With r2SCAN+rVV10, we obtain for a gain peak (mostly the O-H stretch of weakly hydrogen-bonded OH bonded to Si; the lower in wavenumber of 2 such) in the infrared difference spectrum (after less before, reacting groups only, field normal to the surface, 20 cm-1 line width) of the step O-SiMe3* + BCl3 → O-BCl2* + SiMe3Cl (earlier: SiMe3(NMe2) binds at O-H and loses NMe2 as HNMe2) on α-cristobalite SiO2(101) slab bearing 4.9 single silanols (≡Si-OH) per square nanometer of surface (simulation cell of 1.6 nm²) (remark: such values missed their lab check in r2SCAN+rVV10; the product may have lower forms) a wave number (harmonic) of 3738 cm-1. Calculations on the band of the antisymmetric N-H stretch of weakly hydrogen-bonded NH2 bonded to Si (the higher in wavenumber of 2 such; one mode per cell) at the reacting site after the step N-H* + HfI4 → N-HfI3* + HI on β-Si3N4(0001) surface terminated with 6.0 NH2 and 6.0 NH per nm² (simulation cell of 1.5 nm²) with GGA-PBEsol (remark: such values missed their lab check in r2SCAN+rVV10; the product may have lower forms) yield a wave number (harmonic) of 3499 cm-1. With HSE06 at r2SCAN's lattice, we obtain for the vacancy-boron pair (V_N–B_Ga) in wurtzite gallium(III) nitride [P63mc] (charge +1, C3v symmetry, local vibrational mode: the 3rd highest of 5, mostly of atoms other than the defect's B, 2-fold degenerate, in a phonon gap) (remark: its lab check passed, but had no case like this) a wave number within the harmonic approximation of 482 cm-1. With r²SCAN, we obtain for the vacancy-phosphorus pair (V_Mo–P_S) in 2H-molybdenum(IV) sulfide [P63/mmc] (2H polytype, at the measured lattice, charge -3, C1 but nearly Cs symmetry, local vibrational mode: the 2nd highest of 2, in a phonon gap) (remark: its lab check passed, but had no case like this; the structure may be metastable in r2SCAN) a wave number within the harmonic approximation of 275 cm-1 and a harmonic wavenumber ω for ³⁴S labelling of a single ³²S site at a distance of 2.08 Å from the defect P atom of 273 cm-1. With HSE06 at r2SCAN's lattice, we obtain for F on O's site next to N on O's site in cubic Sc2O3 [Ia-3] (charge -1, C1 symmetry, local vibrational mode: the only one, mainly a stretch of Sc-N) (remark: its lab check passed, but had no case like this; may lie within the host's longitudinal optical band) a wave number within the harmonic approximation of 741 cm-1. With r2SCAN+rVV10, we obtain for the band of the bend of OH bonded to Ga (mixed with the bend of OH bonded to two Zn; one mode per cell) at the reacting site before the step O-AlCl2* + H2O → O-AlCl(OH)* + HCl (earlier: AlCl3 monomer binds at O-H and loses Cl as HCl) on amorphous InGaZnO4 surface model (OH coverage = 6.9 nm⁻²) (simulation cell of 1.2 nm²) (remark: such values missed their lab check in r2SCAN+rVV10; one small patch, and a learned potential made the glass) a wave number (harmonic) of 819 cm-1. Calculations on the band of the Si-O stretch of O bonded to Hf and Si (mixed with the Si-O stretch of OH bonded to Si; one mode per cell) at the reacting site after the step O-H* + HfCl4 → O-HfCl3* + HCl on 4H-SiC(0001):OH (1 OH per top Si) (simulation cell of 1.0 nm²) with rev-vdW-DF2 (remark: an idealized termination; the product may have lower forms) yield a wave number (harmonic) of 954 cm-1. With GGA-PBEsol, we obtain for the band of the skeletal bend at CH bonded to two C and Ru (mixed with the antisymmetric Ru-C stretch of CH bonded to two C and Ru; 2 modes per cell) at the reacting site after the step RuCp2 → Ru(C5H5)* + C5H5* on adsorbate-free Cu(111) (simulation cell of 0.9 nm²) (remark: such values missed their lab check in r2SCAN+rVV10; the product may have lower forms) a mean harmonic wavenumber weighted by IR intensity of 546 cm-1. Calculations on the band of the antisymmetric C-H stretch of CH3 bonded to C (3 modes per cell) at the reacting site after the step O-H* + GaEt3 → O-GaEt2* + C2H6 on hydroxylated m-HfO2(-111) with 2.3 terminal and 2.3 bridging OH groups per nm² (simulation cell of 1.3 nm²) with GGA-PBEsol (remark: such values missed their lab check in r2SCAN+rVV10; the product may have lower forms) yield a mean harmonic wavenumber weighted by IR intensity of 3004 cm-1. Calculations on the oxygen-boron pair (O_As–B_Ga) in zinc-blende gallium(III) arsenide [F-43m] (charge -1, Cs symmetry, local vibrational mode: the 2nd highest of 4) with HSE06 at r2SCAN's lattice yield a harmonic wavenumber for a supercell of 64 lattice sites with single-k-point sampling of 574 cm-1. With r2SCAN+rVV10, we obtain for the band of the umbrella of GeH3 bonded to Ge (one mode per cell) at the reacting site after the step GeH4(g) → GeH3* + H* (at two bonded surface atoms (bare Ge and bare Ge)) on otherwise H-covered Si(110) (1.3 nm² cell) (remark: the product may have lower forms) a wave number (harmonic) of 780 cm-1 and a harmonic wavenumber after deuteration (H → D) of 559 cm-1. With rev-vdW-DF2, we obtain for the band of the bend of OH bonded to two Al (mixed with the Si-O stretch of O bonded to two Al and Si; the 2nd highest in wavenumber of 3 such; one mode per cell) at the reacting site before the step O-SiMe3* + Al2Me6 → O-Al2Me5* + SiMe4 (earlier: SiMe3(NMe2) binds at O-H and loses NMe2 as HNMe2) on hydroxylated α-Al2O3(0001) (15.3 bridging OH/nm²) (simulation cell of 1.4 nm²) (remark: such values missed their lab check in r2SCAN+rVV10) a wave number (harmonic) of 879 cm-1. With PBEsol at r2SCAN's lattice, we obtain for B on Mg's site next to F on O's site in MgO [Fm-3m] (charge +2, Cs symmetry, local vibrational mode: the 2nd highest of 4) (remark: its lab check passed, but had no case like this) a wave number within the harmonic approximation of 1135 cm-1. With GGA-PBEsol, we obtain for the band of the bend of CH bonded to two C and Ru (mixed with the C-C stretch of CH bonded to two C and Ru; the 5th highest in wavenumber of 7 such; 2 modes per cell) at the reacting site after the step RuCp2 → Ru(C5H5)* + C5H5* on p(2×2)-O on Ru(0001) at a quarter monolayer in hcp hollows (simulation cell of 1.0 nm²) (remark: such values missed their lab check in r2SCAN+rVV10; the product may have lower forms) a mean harmonic wavenumber weighted by IR intensity of 930 cm-1. With r2SCAN+rVV10, we obtain for a gain peak (mostly the scissor of CH2 bonded to two C) in the infrared difference spectrum (after less before, reacting groups only, field normal to the surface, 20 cm-1 line width) of the step Ru(EtCp)2 → C14H17Ru* + H* (Ru(EtCp)2 dissociates at a C-H bond of an ethyl's CH3) on adsorbate-free Ir(111) (simulation cell of 1.0 nm²) (remark: such values missed their lab check in r2SCAN+rVV10; the product may have lower forms) a wave number (harmonic) of 1444 cm-1. With RPBE at r2SCAN's lattice, we obtain for the hydrogen-vacancy pair (H_i–V_Sn) in alpha-stannous oxide (charge -1, C1 but nearly Cs symmetry, local vibrational mode: the 3rd highest of 3, a bend or wag of H across its bond to O) a wave number within the harmonic approximation of 679 cm-1.